First-principles data

## ordered Hf0.5Zr0.5O2 (space group Pc), complex of substitutional Ta on the Hf site and substitutional Al on the Zr site, polar orthorhombic phase, Hf and Zr in alternate (001) planes, charge +1, spin 1/2, about C1 symmetry, nucleus: Zr with 7 O at 2.04 to 2.30 Å, 3.67 Å from the atom with the most spin
PBEsol on HSE06 geometries results
remark: not checked against measurements; a lower, rearranged state exists; the sign means little, as η is near 1
quadrupole coupling eQVzz/h of ⁹¹Zr: -18.5 MHz

## HfHCl3 + SiH4 → HfH2Cl2 + SiH3Cl (gas-phase ligand exchange)
PW6B95-D3(BJ)//ωB97X-D3(BJ) results
remark: not checked against measurements; the saddle lies below the separated products
activation enthalpy at 298 K (from separated reactants, singlet path): 91.1 kJ/mol

## amorphous In-Ga oxide (In:Ga = 1:5), O atom (bonded to 1 In and 2 Ga; 2.69 Å from the defect) at an O vacancy with one H 3.0 Å away (charge -1; as H on metal; the missing O was bonded to 3 Ga; the metals nearest to the vacant site are Ga at 1.4 Å, Ga at 1.7 Å, Ga at 2.2 Å, Ga at 3.5 Å and Ga at 3.5 Å)
r2SCAN results
remark: not checked against measurements; a learned potential made the glass; metals trap two of the electrons, and in HSE06 such forms are almost never as stable as charge +1; includes a lasting rearrangement of the glass; without the cell's charged background, about 0.2 eV higher per unit of positive charge; with the core hole its sign may differ
initial-state O 1s binding-energy shift (relative to its element's mean in the defect-free film): 0.18 eV
initial-state O 1s binding-energy shift (relative to the same atom without the defect): -0.12 eV

## aqueous cleavage of the B-O bond of BF2-OSi(OH)3 (a cluster model of borosilicate glass) by HO2⁻ (keeping its O-O bond), 3 further explicit waters, etchant at 1 mol/L, associative path
r2SCAN-D4/SMD//B3LYP-D4 results
remark: this method missed its lab check
Gibbs energy of the reactant complex relative to the separated reactants (25 °C): -31.1 kJ/mol
Gibbs energy of the first intermediate relative to the separated reactants (adduct, 25 °C): -114.8 kJ/mol
Gibbs energy of the second intermediate relative to the separated reactants (adduct, 25 °C): -52.6 kJ/mol
Gibbs energy of the product complex relative to the separated reactants (25 °C): -103.6 kJ/mol

## one V atom on free-standing monolayer 1H-MoTe2 with one Mo vacancy, where it lands
r2SCAN+rVV10 results
Bader charge of V: 0.95 e
Hirshfeld moment of V: 2.95 μB
net spin moment: 5 μB
shortest V-Te distance: 2.60 Å

## P-4m2 GaAlAs2 with 3.4×10²⁰ C atoms/cm³ occupying 1.56% of the As positions, ordered alloy, periodic array of neutral dopants, at the undoped r2SCAN lattice, no spin-orbit coupling
TASK on r2SCAN geometries results
remark: the same calculation in HSE06 missed its lab check
optical effective mass of the holes: 0.472 m_e
unscreened plasma energy: 1.00 eV

## non-crystalline SiO2 carrying 4.1 OH per nm² of surface, N atom (in C2H8NSi; bonded to H, C and Si; accepting an H bond from O) of the adsorbed product of the step O-SiH2(NEt2)* → O-SiH2(NHEt)* + CH2=CH2 (earlier: SiH2(NEt2)2 binds at O-H and loses NEt2 as HNEt2), coverage 0.69 per nm²
r2SCAN ΔSCF on r2SCAN+rVV10 geometries results
remark: its lab check passed, but had no case like this; one small patch, and a learned potential made the glass; the surface is metastable, as it has a lower form; the product may have lower forms
core-level N 1s binding energy (from the vacuum level of the adsorbate-free surface, calibrated to one measured line): 404.50 eV

## aqueous cleavage of the Ge-Ge bond of GeH-Ge at a corner of a ten-atom germanium cage capped with H, as on a (111) face (a cluster model of germanium), by OH⁻, 3 further explicit waters, etchant at 1 mol/L, direct path with no adduct
ωB97M-V/C-PCM//B3LYP-D4 results
remark: this method missed its lab check; ωB97M-V's barriers for Ge and SiGe are far above those from measured etch rates
Gibbs energy barrier at 25 °C (largest rise from the reactants or any minimum reached first): 112.3 kJ/mol
log10 of the Eyring rate per bond in s⁻¹ (25 °C, 1 mol/L of etchant): -6.9